| crystal | space group | case | functional | near-Fermi-level density of states (DOS, window half-width ≈ 0.2 eV) [states/eV per atom] | E_strained − E_unstrained [meV/atom] | shear stress component [GPa] |
|---|---|---|---|---|---|---|
| La3AlC | Pm-3m, No. 221 | applied [110]–[001] shear of +3.6% | PBEsol | 0.794 | 3.626 | 1.215 |